Computed values

Task: estimate the B2GP-PLYP-D3(BJ)//ωB97X-D3(BJ) result for the gas-phase dissociative ionization e⁻ + AlBr3(NCMe) → AlBr3 + MeCN⁺ + 2 e⁻ (NCMe: acetonitrile) (remark: not checked against measurements).
Answer: thermodynamic energy threshold E_thr at 0 K 13.29 eV

Q: What does r²SCAN-D4//ωB97X-D3(BJ) give for the gas-phase ion-pair formation e⁻ + CF3COF → CF3⁺ + FCO⁻ (much stretched) + e⁻ (parent molecule: trifluoroacetyl fluoride) (remark: not checked against measurements)?
A: The thermodynamic energy threshold E_thr at 0 K is 10.58 eV.

Q: What does PBE0-D3(BJ)//ωB97X-D3(BJ) give for the gas-phase dissociative electron attachment e⁻ + TeCl(NEtMe) → Te(NEtMe) + Cl⁻ (remark: not checked against measurements)?
A: The thermodynamic energy threshold E_thr at 0 K is -0.77 eV.

Q: What does PBE0-D3(BJ)//ωB97X-D3(BJ) give for the gas-phase dissociative electron attachment e⁻ + SiH3(CH2Ph) → SiH2(CH2Ph) + H⁻ (remark: not checked against measurements)?
A: The thermodynamic energy threshold E_thr at 0 K is 3.12 eV.

Task: estimate the r²SCAN-D4//ωB97X-D3(BJ) result for the gas-phase dissociative electron attachment e⁻ + AlH2(OMe) → AlH(OMe) + H⁻ (remark: not checked against measurements).
Answer: thermodynamic energy threshold E_thr at 0 K 2.72 eV

Task: estimate the ωB97M-V//ωB97X-D3(BJ) result for the gas-phase dissociative ionization e⁻ + InH2(hmds) → InH2⁺ + hmds + 2 e⁻ (hmds: bis(trimethylsilyl)amido) (remark: not checked against measurements).
Answer: thermodynamic energy threshold E_thr at 0 K 10.18 eV

Task: estimate the PBE0-D3(BJ)//ωB97X-D3(BJ) result for the gas-phase ion-pair formation e⁻ + IrCp(CO)(N2) → IrCp(CO)⁻ + N2⁺ + e⁻ (remark: not checked against measurements).
Answer: thermodynamic energy threshold E_thr at 0 K 15.67 eV

Q: What does r²SCAN-D4//ωB97X-D3(BJ) give for electron-attachment-induced dissociation of gaseous NbI into I⁻ and a neutral niobium atom (remark: not checked against measurements)?
A: The thermodynamic energy threshold E_thr at 0 K is 0.17 eV.

Q: What does PBE0-D3(BJ)//ωB97X-D3(BJ) give for the gas-phase dissociative ionization e⁻ + Ru(allyl)I(CO) → Ru(allyl)(CO)⁺ + I + 2 e⁻ (remark: not checked against measurements)?
A: The thermodynamic energy threshold E_thr at 0 K is 9.93 eV.

Task: estimate the CCSD(T)//ωB97X-D3(BJ) result for the dissociative attachment process e + PCl5 → Cl⁻ + PCl4 in the gas phase (remark: not checked against measurements).
Answer: thermodynamic energy threshold E_thr at 0 K -1.14 eV

Task: estimate the ωB97M-V//ωB97X-D3(BJ) result for dissociative electron capture by gaseous Ru(C2H4)(CO)4 to form the Ru(C2H4)(CO)3⁻ anion and neutral CO (remark: not checked against measurements).
Answer: thermodynamic energy threshold E_thr at 0 K -0.12 eV

Q: What does CCSD(T)//ωB97X-D3(BJ) give for the gas-phase dissociative electron attachment e⁻ + SiMe(SiH3) → SiMe⁻ + SiH3 (remark: not checked against measurements)?
A: The thermodynamic energy threshold E_thr at 0 K is 1.73 eV.